First-principles data

r²SCAN run on As7K2Ni12 (space group P-6) finished: electronic density of states at the Fermi level N(E_F) = 0.61 per eV per atom
r2SCAN+rVV10 run on NiGaTe2 (space group I-42d) finished: shear modulus = 18.0 GPa, Young's modulus = 48.9 GPa, ν = 0.36, crystal density = 6.20 g/cc, incompressibility K = 57.7 GPa, universal elastic anisotropy index = 0.65
r²SCAN run on C3NO2Zr6 (space group C2/m) finished: unscreened Drude plasma energy = 4.82 eV, minimum Drude plasma frequency over polarization directions = 3.70 eV, lowest plasmon energy = 16.23 eV, LSPR quality factor −ε′/ε″ (λ = 633 nm) = 1.2, solar absorptance at zero transmittance = 35 %, visible light transmittance of a 10 nm film = 56 %
r²SCAN run on CaLaPdZn (space group Amm2) finished: compression modulus = 48 GPa
r²SCAN run on Ni3Sc5Y2 (space group Cmc2_1) finished: Y 4d partial density of states at the Fermi level per eV per Y atom = 0.88, Sc 3d partial density of states at the Fermi level per eV per Sc atom = 1.01, Ni 3d partial density of states at the Fermi level per eV per Ni atom = 0.28
HSE06 run on ClCsI2Pb (space group P4/mmm) finished: computed bandgap = 1.87 eV
r2SCAN+rVV10 run on C16H22Ce2O14P4 (space group P-1) finished: compression modulus = 32 GPa
r²SCAN run on Al3Au2HfRhZr2 (space group Amm2) finished: mean Bader charge on hafnium atoms = 1.72 e, mean Bader charge on zirconium atoms = 1.67 e, mean Bader charge on rhodium atoms = -3.61 e, mean Bader charge on gold atoms = -2.92 e, mean Bader charge on aluminum atoms = 1.47 e
r²SCAN run on MgSb2Sc6 (space group P-62m) finished: number of 3d electrons per scandium atom in filled states = 1.9, scandium 3d band centre (filled states only, Fermi level at zero) = -1.17 eV, number of 5s electrons per antimony atom in filled states = 1.6, antimony 5s band centre (filled states only, Fermi level at zero) = -9.97 eV, number of 5p electrons per antimony atom in filled states = 4.0, antimony 5p band centre (filled states only, Fermi level at zero) = -3.25 eV
r²SCAN run on GaGeLi3O5 (space group Pna2_1) finished: number of 4p electrons per germanium atom in filled states = 1.0, mean energy of the filled germanium 4p states measured from the valence band edge = -3.24 eV, number of 2p electrons per oxygen atom in filled states = 5.1, mean energy of the filled oxygen 2p states measured from the valence band edge = -1.80 eV
HSE06 run on ClIMg (space group P2_1/m) finished: computed direct band gap = 4.66 eV, computed E_gap with SO coupling = 4.48 eV, computed minimum vertical band gap in the presence of SOC = 4.48 eV
r2SCAN+U+rVV10 run on FeF3 (iron(III) fluoride) (space group R-3) finished: energy above the ground-state hull = 124 meV per atom, crystal density = 3.52 g/cc; vs expt.: FeF3 (D0_12, R-3c): density 3.52 g/cm³
r²SCAN run on Ag2F6Y (space group Immm) finished: interband transition threshold = 0.47 eV, solar absorptance at zero transmittance = 89 %, visible light transmittance of a 10 nm film = 98 %, width of the hyperbolic frequency range = 0.76 eV, ⟨ε_2^inter⟩ (800–2500 nm) = 0.53
r²SCAN run on La3Ir2 (space group R-3) finished: absorption cross section per unit volume of a small sphere in water from 400 to 700 nm = 13 μm²/μm³, absorption cross section per unit volume of a small sphere in water from 700 to 1350 nm = 5.7 μm²/μm³
r2SCAN+rVV10 run on ordered Y3RhTe1.5S0.5 (space group C2/m) (remark: metallic, and in good metals electrons carry most of the heat) finished: B/G = 2.00, v_l = 4.42 km s⁻¹, S-wave velocity V_S = 2.42 km s⁻¹, mean sound velocity v_m = 2.70 km s⁻¹, Debye temp. = 271 K, minimum lattice thermal conductivity = 0.59 W/(m K)
r²SCAN run on CaCo4Ga2Y2 (space group C2/m) finished: ΔH_f = -0.28 eV atom⁻¹